Computed values

Q: What does G₀W₀@r2SCAN, before the exciton give for orthorhombic Ca3Sn2O7 [Cmc21, #36]?
A: The calculated band gap by G0W0, before the exciton is 5.07 eV.

Q: What does G₀W₀@r2SCAN, before the exciton give for trigonal K3I2Br [P-3m1, #164]?
A: The calculated band gap by G0W0, before the exciton is 6.50 eV.

Q: What does G₀W₀@r2SCAN, before the exciton give for Ruddlesden-Popper barium orthostannate?
A: The calculated band gap by G0W0, before the exciton is 4.92 eV.

Task: estimate the G₀W₀@r2SCAN, before the exciton result for orthorhombic HgZn3Te4 [Pmn21, #31].
Answer: calculated band gap by G0W0, before the exciton 1.81 eV